a polar o-phase (Pca21) Hf₀.₅Zr₀.₅O₂ (101) film with 8 layers of metal ions and vacuum on both sides (polar axis along c, alternating Hf and Zr planes, 3 H₂O adsorbed per 37 Å² surface cell on each side) was studied in one-shot HSE06 on r2SCAN+rVV10 orbitals and geometries (remark: not checked against measurements), where its energy of the crystal that it was cut from relative to the bulk monoclinic (P21/c) phase equals 66.1 meV per cation. Within r2SCAN on r2SCAN+rVV10 geometries, a free-standing ZrO₂ slab (parent phase: tetragonal P42/nmc, orientation: (110), cation layers: 6) (indexed with a = 3.6 Å, b = 3.6 Å, c = 5.2 Å, 1 × (O → 2 F) per 26 Å² surface cell on each side) (remark: not checked against measurements) is found to have an energy of the crystal that it was cut from relative to the bulk monoclinic (P21/c) phase of 79.8 meV per cation. Within one-shot HSE06 on r2SCAN+rVV10 orbitals and geometries, a polar o-phase (Pca21) HfO₂ (101) film with 8 layers of metal ions and vacuum on both sides (polarization along c, fluorine substituted for oxygen 2:1 on both surfaces, 2 O replaced per surface per 36 Å² cell) (remark: not checked against measurements) is found to have an energy of the crystal that it was cut from relative to the bulk monoclinic (P21/c) phase of 71.9 meV per cation.